[DFT-r2SCAN] Ba2 O8 P2 Pd1(20-1) surface (No. 12), top layer Ba, then O, from the bulk band edges: ionization potential (IP) = 4.2 eV
[RPA+ on HSE06's orbitals] alumina, migration of the Be interstitial, corundum, +2 charge state (remark: this method missed its lab check): three-dimensional diffusion barrier = 1.85 eV
[DFT-r2SCAN] Ti5AlSb2 (I4/mcm), (100) surface, ending in Ti over Sb: shift of the outer Ti atoms toward the vacuum, relative to the slab midplane = -0.36 Å
[r²SCAN+rVV10] C2H4LiO5P(021) surface (No. 14), top layer a half-occupied layer of H, then LiO: shift of the outer H atoms toward the vacuum, relative to the slab midplane = -0.18 Å
[DFT-r2SCAN] C5 Y4 (No. 55), neutral Y vacancy defect, 4g site at (0.11, 0.2, 0), under Y-rich conditions: formation energy before relaxation = 4.70 eV
[DFT-r2SCAN] Ge1 Ni1 Y1(001) surface (No. 62), top layer Y, then NiGe: E_surf = 1.9 J m⁻²
[r²SCAN+rVV10] Sb8Se9S3 (P-1), S and Se on each other's sites, charge: 0: formation energy of a pair of neighbouring anti-site defects = -0.04 eV
[r²SCAN with HSE06 band edges] sodium lutetium sulfide (No. 166), S-site N: N_unpaired (q = +2) = 1, N_unpaired (q = +1) = 0.00, N_unpaired (q = 0) = 1, N_unpaired (q = -1) = 0.00